MnFe2 in Fmmm, +1.6% biaxial strain in the (001) plane; GGA-PBEsol; net moment 1.69 μB/atom
monoclinic YSc$_{2}$InN$_{4}$ in Cm; GGA-PBEsol; mean electron mass 0.41 m_e